DFT results

W₃Se₂Br₁₂ (C2/m) / r2SCAN+rVV10 / volume: 29 Å³ per atom
Na₃CuF₄ (sodium copper fluoride) (C2) / r2SCAN+rVV10 / formation energy: -2.5 eV per atom
As₄S₄·2H₂O (P1) / r2SCAN+D4 / magnetic moment: 0.0 μB per atom
SrAg₂Ge₂ (strontium silver germanide) (I4/mmm) / r2SCAN / formation energy: -0.4 eV per atom
As3PTeS4 (P21/m) / r2SCAN+D4 / formation energy: -0.1 eV per atom
Ba₂LaTaO₆ (barium lanthanum tantalum oxide) (I4/m) / HSE06 / calculated band gap: 5.1 eV
Tl₃SbSe₃ (R3m) / optB86b-vdW / formation energy: -0.3 eV per atom
Ba2HgPb (Fm-3m) / r2SCAN / magnetic moment: 0.0 μB per atom
Li-Ca compound Li₂Ca₃ (R-3m) / PBE+D3 / density: 1.40 g/cm³ / states at Fermi level: 0.98 per eV per atom
Cd₃Si₁₃P₁₂Cl₁₀ (P31m) / r2SCAN+rVV10 / magnetic moment: 0.0 μB per atom
BaCoMnOS₂ (P2₁/m) / r2SCAN / magnetic moment: 0.0 μB per atom
ZnSiN₂ (I-42d) / PBE / density: 4.80 g/cm³ / energy above competing phases: 5 meV/atom / cohesive energy: 4.81 eV/atom
Ir-Pb compound IrPb₂ (I4/mcm) / r2SCAN / density: 15.01 g/cm³ / cohesive energy: 4.11 eV/atom / states at Fermi level: 0.46 per eV per atom
LiCu3SeS (P21) / r2SCAN / formation energy: -0.4 eV per atom
Y₂Cu₃O₆ (yttrium copper oxide) (C2/m) / r2SCAN / formation energy: -2.1 eV per atom
NaMgAlO₃ (sodium magnesium aluminum oxide) (C2/m) / HSE06 / volume: 9 Å³ per atom